Calculated properties

With r2SCAN+U+rVV10 shifted to the HSE06 gap, we obtain for orthorhombic C4H6MnO6 in #19 a refractive index at 589 nm for light polarized along a of 1.62, a refractive index for 589 nm light polarised parallel to the b-axis of 1.63 and a refractive index along the c axis at 589 nm of 1.61.
With r2SCAN shifted to the HSE06 gap, we obtain for monoclinic La3ONSe2 in #12 a refractive index (589 nm, 15° from c) of 2.54, a refractive index for 589 nm light polarised parallel to the b-axis of 2.57 and a refractive index at 589 nm in a direction 20° from the a axis of 2.60.
Calculations on triclinic Cr2NiCsO8 in #2 with r2SCAN+U shifted to the HSE06 gap yield a refractive index (589 nm, 35° from c) of 2.17, a refractive index at 589 nm in a direction 48° from the b axis of 2.44 and a refractive index at 589 nm in a direction 6° from the a axis of 2.75.
With r2SCAN+rVV10 shifted to the HSE06 gap, we obtain for orthorhombic K7O2I3 in #65 a refractive index at 589 nm for light polarized along a of 1.78, a refractive index for 589 nm light polarised parallel to the b-axis of 1.81 and a refractive index along the c axis at 589 nm of 1.79.
When CaCo(AsO4)(OH) (P212121) is measured, the refractive index is 1.777 (cobaltaustinite, at 589 nm, least principal value) and the refractive index is 1.802 (at 589 nm, greatest principal value). Calculations on CaCo(AsO4)(OH) in P212121 with r2SCAN+U shifted to the HSE06 gap yield a refractive index at 589 nm for light polarized along a of 1.83, a refractive index for 589 nm light polarised parallel to the b-axis of 1.80 and a refractive index along the c axis at 589 nm of 1.83.
Calculations on hexagonal SnMn3O8 in #186 with r2SCAN+U shifted to the HSE06 gap yield an ordinary-ray index of refraction at a wavelength of 589 nm of 2.53 and a refractive index along the c axis at 589 nm of 2.33.
Measurements on Bi2O3 (P21/c) find a refractive index of 2.45 (at 589 nm). Measurements on Bi2O3 (monoclinic, P21/c) find a refractive index of 2.45 (at 589 nm, only one index listed). With r2SCAN shifted to the HSE06 gap with spin–orbit coupling, we obtain for trigonal bismuth(III) oxide in #164 an ordinary-ray index of refraction at a wavelength of 589 nm of 3.30 and a refractive index along the c axis at 589 nm of 3.24.
With r2SCAN+U shifted to the HSE06 gap, we obtain for monoclinic Co2MgPbF8 in #10 a refractive index at 589 nm in a direction 23° from the a axis of 1.59, a refractive index (589 nm, 21° from c) of 1.60 and a refractive index for 589 nm light polarised parallel to the b-axis of 1.62.
With r2SCAN+rVV10 shifted to the HSE06 gap, we obtain for monoclinic ZnRbIBr2 in #11 a refractive index for 589 nm light polarised parallel to the b-axis of 1.80, a refractive index along the c axis at 589 nm of 1.83 and a refractive index along a* (λ = 589 nm) of 1.90.
Calculations on tetragonal NiK3O2 in #136 with r2SCAN shifted to the HSE06 gap yield an ordinary-ray index of refraction at a wavelength of 589 nm of 1.80 and a refractive index along the c axis at 589 nm of 1.73.
Calculations on triclinic C13H10AgF3N4O3S in #2 with r2SCAN+rVV10 shifted to the HSE06 gap yield a refractive index at 589 nm in a direction 44° from the b axis of 1.56, a refractive index at 589 nm in a direction 33° from the a axis of 1.81 and a refractive index at 589 nm in a direction 49° from the b axis of 2.28.
Calculations on orthorhombic AuCsPo in #51 with r2SCAN shifted to the HSE06 gap with spin–orbit coupling yield a refractive index at 589 nm for light polarized along a of 3.80, a refractive index for 589 nm light polarised parallel to the b-axis of 2.31 and a refractive index along the c axis at 589 nm of 4.44.
Calculations on monoclinic NpAgBr5 in #15 with r2SCAN+rVV10 shifted to the HSE06 gap yield a refractive index at 589 nm in a direction 51° from the a axis of 2.09, a refractive index for 589 nm light polarised parallel to the b-axis of 2.18 and a refractive index (589 nm, 25° from c) of 2.21.
With r2SCAN shifted to the HSE06 gap, we obtain for orthorhombic Cu3Sr2O5 in #65 a refractive index at 589 nm for light polarized along a of 3.15, a refractive index for 589 nm light polarised parallel to the b-axis of 2.65 and a refractive index along the c axis at 589 nm of 1.90.
Calculations on triclinic sodium tetratellurite in #2 with r2SCAN shifted to the HSE06 gap yield a refractive index at 589 nm in a direction 49° from the b axis of 1.97, a refractive index (589 nm, 50° from c) of 2.05 and a refractive index at 589 nm in a direction 38° from the a axis of 2.19.
Calculations on monoclinic PdZnLa2O6 in #14 with r2SCAN shifted to the HSE06 gap yield a refractive index (589 nm, 57° from c) of 2.61, a refractive index for 589 nm light polarised parallel to the b-axis of 2.63 and a refractive index at 589 nm in a direction 22° from the a axis of 2.64.
Calculations on C20H14ClNO2 in P-1 with r2SCAN+rVV10 shifted to the HSE06 gap yield a refractive index at 589 nm in a direction 17° from the a axis of 1.74, a refractive index at 589 nm in a direction 23° from the b axis of 1.97 and a refractive index (589 nm, 38° from c) of 2.34.
Calculations on monoclinic InGeF3 in #8 with r2SCAN+rVV10 shifted to the HSE06 gap yield a refractive index for 589 nm light polarised parallel to the b-axis of 1.86, a refractive index at 589 nm in a direction 27° from the a axis of 1.91 and a refractive index (589 nm, 24° from c) of 1.97.
Calculations on tetragonal PaThSbN2 in #107 with r2SCAN shifted to the HSE06 gap yield an ordinary-ray index of refraction at a wavelength of 589 nm of 4.05 and a refractive index along the c axis at 589 nm of 4.40.
With r2SCAN+rVV10 shifted to the HSE06 gap, we obtain for monoclinic Ag2BaSiSe3S in #8 a refractive index at 589 nm in a direction 5° from the a axis of 2.54, a refractive index at 589 nm nearly normal to the ab plane of 2.76 and a refractive index for 589 nm light polarised parallel to the b-axis of 2.78.
Calculations on orthorhombic MgCaSrSbP in #36 with r2SCAN+rVV10 shifted to the HSE06 gap yield a refractive index at 589 nm for light polarized along a of 3.25, a refractive index for 589 nm light polarised parallel to the b-axis of 3.38 and a refractive index along the c axis at 589 nm of 3.44.
Calculations on monoclinic C12H12CdI2N2 in #15 with r2SCAN+rVV10 shifted to the HSE06 gap yield a refractive index (589 nm, 37° from c) of 1.77, a refractive index for 589 nm light polarised parallel to the b-axis of 1.98 and a refractive index at 589 nm in a direction 46° from the a axis of 2.21.
Calculations on orthorhombic aluminium selenide in #62 with r2SCAN shifted to the HSE06 gap yield a refractive index at 589 nm for light polarized along a of 2.55, a refractive index for 589 nm light polarised parallel to the b-axis of 2.56 and a refractive index along the c axis at 589 nm of 2.55.
With r2SCAN+rVV10 shifted to the HSE06 gap, we obtain for monoclinic MgAgKBr4 in #11 a refractive index for 589 nm light polarised parallel to the b-axis of 1.81, a refractive index (589 nm, 42° from c) of 1.82 and a refractive index at 589 nm in a direction 28° from the a axis of 1.86.
With r2SCAN+rVV10 shifted to the HSE06 gap, we obtain for KSeH in P21/m a refractive index (589 nm, 9° from c) of 1.83, a refractive index for 589 nm light polarised parallel to the b-axis of 1.83 and a refractive index at 589 nm nearly parallel to a* of 1.85.
Calculations on trigonal Ca10As6O24S in #147 with r2SCAN shifted to the HSE06 gap yield an ordinary-ray index of refraction at a wavelength of 589 nm of 1.81 and a refractive index along the c axis at 589 nm of 1.80.
Calculations on monoclinic BaZn2As2O8 in #14 with r2SCAN shifted to the HSE06 gap yield a refractive index (589 nm, 11° from c) of 1.68, a refractive index at 589 nm in a direction 13° from the a axis of 1.69 and a refractive index for 589 nm light polarised parallel to the b-axis of 1.69.
With r2SCAN shifted to the HSE06 gap, we obtain for tetragonal magnesium niobate in #136 an ordinary-ray index of refraction at a wavelength of 589 nm of 2.30 and a refractive index along the c axis at 589 nm of 2.40.
With r2SCAN shifted to the HSE06 gap, we obtain for triclinic LiGaPO4F in #2 a refractive index (589 nm, 9° from c) of 1.61, a refractive index at 589 nm in a direction 42° from the a axis of 1.62 and a refractive index at 589 nm in a direction 21° from the b axis of 1.63.
With r2SCAN+rVV10 shifted to the HSE06 gap, we obtain for triclinic C12H18Cl3NO2Si2Ti in #2 a refractive index (589 nm, 51° from c) of 1.76, a refractive index at 589 nm in a direction 40° from the a axis of 1.80 and a refractive index at 589 nm in a direction 30° from the b axis of 1.84.
With r2SCAN shifted to the HSE06 gap with spin–orbit coupling, we obtain for monoclinic PuRb2Cs2O6 in #12 a refractive index at 589 nm in a direction 6° from the a axis of 1.87, a refractive index at 589 nm nearly normal to the ab plane of 1.90 and a refractive index for 589 nm light polarised parallel to the b-axis of 1.92.
Calculations on double perovskite FeSr2SbO6 in #14 with r2SCAN+U shifted to the HSE06 gap yield a refractive index (589 nm, 29° from c) of 2.07, a refractive index at 589 nm in a direction 33° from the b axis of 2.08 and a refractive index at 589 nm in a direction 29° from the a axis of 2.09.